{"formula": "ordered AgBr₀.₅I₀.₅", "sg": "C2/m, monoclinic", "xc": "DFT-PBE", "distance from iodine to the closest atom in its first coordination shell [Å]": 2.910, "longest I–neighbour distance in the first coordination sphere [Å]": 3.162}
{"formula": "2H-AgGaO2", "sg": "P63/mmc", "case": "-3.6% biaxial strain in the (0001) plane, other dimensions held", "xc": "DFT-PBE", "calculated E_g^dir [eV]": 1.762, "measured": "unstrained AgGaO2 (β, cristobalite structure, Pna21): band gap = 2.18 eV"}
{"formula": "CsCl-type ZnPd", "xc": "SevenNet-l3i5 (machine-learned potential)", "single-crystal elastic constant C11 [GPa]": 124.5, "single-crystal elastic constant C12 [GPa]": 138.1, "single-crystal elastic constant C44 [GPa]": 39.35}
{"formula": "B20 CoSi", "sg": "P213", "xc": "DFT-PBE", "V/N [Å^3/atom]": 11}
{"formula": "LaYO₃", "sg": "P3m1, trigonal", "case": "+1.2% (0001) biaxial strain", "xc": "DFT-PBE", "lattice strain perpendicular to the (0001) planes [%]": -1.345}
{"formula": "NiCl₂", "sg": "P3̄m1, trigonal", "case": "pressurized to 3 GPa", "xc": "rev-vdW-DF2", "largest local spin magnetic moment μ_spin [Bohr magnetons]": 1.410, "ΔH relative to R3̄m [meV atom⁻¹]": -2.21, "measured": "NiCl2 (CdCl2 type, R-3m) at ambient pressure: ordered moment = 2.11 μB (for Ni)"}
{"formula": "In₂Al₂PSb₃", "sg": "Pmm2, orthorhombic", "xc": "DFT-PBEsol", "lattice constant a [Å]": 4.380, "b-axis length [Å]": 8.710, "c-axis length [Å]": 6.141, "density ρ [g cm⁻³]": 4.819, "⟨d_NN⟩ [Å]": 2.578}
{"formula": "Mg5ZnS6", "sg": "C2/m", "case": "+1% uniaxial strain along [100]", "xc": "DFT-PBEsol", "effective mass of electrons [m₀]": 0.38}